compound  system  functional  remark  result
Zr(C₂H₄)Cl₃–H bond-breaking step Zr(C₂H₅)Cl₃* → Zr(C₂H₄)Cl₃* + H* on Al-terminated D023-ZrAl₃(110)  -  harmonic transition-state theory on optB88-vdW//rev-vdW-DF2  the same calculation in rev-vdW-DF2 missed its lab check on barriers; the barrier may be too low, as DFT didn't follow the whole path  log₁₀ of the forward rate constant k_f (s⁻¹) at 200 °C 6.9; log₁₀ of the forward rate constant k_f (s⁻¹) at 300 °C 8.0; log₁₀ of the forward rate constant k_f (s⁻¹) at 400 °C 8.8; log10(k_rev/s⁻¹) at 300 °C, per site at unit coverages 6.9
SiH₃Cl* → SiH₂Cl* + H* on tetragonal WSi₂(112), Si-terminated, 4.0 N(CH₃)₂ nm⁻² precoverage  1.24 nm² cell  harmonic transition-state theory on r2SCAN+rVV10//rev-vdW-DF2  the same calculation in rev-vdW-DF2 missed its lab check on clean surfaces' barriers  log₁₀ of the forward rate constant k_f (s⁻¹) at 200 °C 5.0; log₁₀ of the forward rate constant k_f (s⁻¹) at 300 °C 6.1; log₁₀ of the forward rate constant k_f (s⁻¹) at 400 °C 6.9; log10(k_rev/s⁻¹) at 300 °C, per site at unit coverages 1.0; log10 of the reactive sticking coefficient at 300 °C, neglecting site blocking by the layer -6.6
H transfer to the surface, AlH₃(N(CH₃)₃)* → AlH₂(N(CH₃)₃)* + H*, on Al-terminated NiAl(100)  -  harmonic transition-state theory on rev-vdW-DF2  this method missed its lab check on barriers  log₁₀ of the forward rate constant k_f (s⁻¹) at 200 °C 8.4; log₁₀ of the forward rate constant k_f (s⁻¹) at 300 °C 9.3; log₁₀ of the forward rate constant k_f (s⁻¹) at 400 °C 9.9; log10(k_rev/s⁻¹) at 300 °C, per site at unit coverages 9.1; log10 γ at 300 °C, γ = reaction probability per gas-surface collision 0.0
dissociation of adsorbed HCOOH into adsorbed HCOO and H on Rh(211) with 1.7 preadsorbed Cp ligands per nm²  1.78 nm² cell  harmonic transition-state theory on rev-vdW-DF2  this method missed its lab check on clean surfaces' barriers; the search may have missed a lower arrangement of the layer  log₁₀ of the forward rate constant k_f (s⁻¹) at 200 °C 11.7; log₁₀ of the forward rate constant k_f (s⁻¹) at 300 °C 12.0; log₁₀ of the forward rate constant k_f (s⁻¹) at 400 °C 12.1; log10(k_rev/s⁻¹) at 300 °C, per site at unit coverages 3.1